NH2/NH-terminated amorphous Si3N4 (4.3 NH2/nm², 4.3 NH/nm²), reaction N-[C2H6ClSi]* + HfCl4 → N-HfCl3* + [C2H6ClSi]Cl at a full inhibitor layer of dichlorodimethylsilane (bound by SiMe2Cl2 + H* → SiC2H6Cl* + HCl; 2.6 per nm²), less one molecule per cell,, 1.16 nm² supercell, gas pressure 10 Pa by transition-state theory on optB88-vdW//r2SCAN+rVV10 (remark: not checked against measurements; an unconfirmed saddle; its edge-sharing tetrahedra may be unusually reactive; one patch of a glass that a learned potential made; the slab has a lower form; with estimated vibrations) => log10 of the rate constant of the reaction from the adsorbed state in s⁻¹ (250 °C) -20.4
Ru(CH2C(CH)CH2) on the Al-terminated RuAl(100) surface by rev-vdW-DF2 => net Bader charge on the adsorbate -3.11 e, work function change on adsorption (one adsorbate per 1.07 nm²) 0.59 eV, highest harmonic wavenumber of the adsorbate 3029 cm-1